DFT results

crystal, symmetry, case, method, remark, V/N [Å³/atom]
MgSnP2O8, No. 12, +1% (010) biaxial strain, r2SCAN, -, 11.5
ordered WTe1.75S0.25, No. 6, +1.5% (001) biaxial strain, r²SCAN+D3(BJ), -, 25.5
Mo2In2C, No. 194, -, PBEsol, -, 16.2
Sc6MoO12, R-3, -, r2SCAN, -, 11.4
Ir2NiCuAl6, No. 38, under 10 GPa, PET-OMat-S (machine-learned potential), -, 13.1
Au2SnS2Se, No. 36, -, LDA, -, 23.2
C2H8IN, C2/m, at 4.5 GPa, r²SCAN+D3(BJ), -, 8.9
C6H2B2Cl2Se4, P-1, -, PET-OMAD-S+D3(BJ) (machine-learned potential), doubtful: it relaxed to a cell whose proportions differ from the given one's by over 8%, 17.4